First-principles data

The reaction O-H* + SiMe3(OMe) → O-SiMe3* + MeOH (SiMe3(OMe) = methoxytrimethylsilane) on SiOCH, modeled as methylated amorphous SiO2 with 2.8 Si-CH3 and 1.4 OH per nm² (1.45 nm² slab cell, gas phase at 10 Pa) was studied in transition-state theory on r2SCAN+rVV10 (remark: this method missed its lab check on sticking probabilities; one patch of a glass that a learned potential made; the slab may have a lower form), where its log10 of the net rate per site in s⁻¹ at 150 °C, ignoring competing reactions equals -9.5, its log10 of the net rate per site in s⁻¹ at 250 °C, ignoring competing reactions equals -8.2, its log10 of the net rate per site in s⁻¹ at 350 °C, ignoring competing reactions equals -7.2 and its log10 of the net rate per site in s⁻¹ at 450 °C, ignoring competing reactions equals -6.5.
Within r²SCAN, an In atom (bonded to 6 O; 3.67 Å from the defect) at interstitial H (charge -1; as H on metal; nearest metals In at 1.9 Å, Zn at 2.1 Å, Ga at 2.1 Å, Zn at 2.3 Å and In at 3.1 Å) in amorphous-phase InGaZnO4 (remark: not checked against measurements; a learned potential made the glass; usually not the lowest form at this charge; without the cell's charged background, about 0.2 eV higher per unit of positive charge; with the core hole its sign may differ) is found to have a ΔEB(In 1s, initial state) with respect to the pristine-film In average of -0.22 eV and an In 1s binding energy shift in the initial-state approximation, relative to the same atom without the defect of -0.09 eV.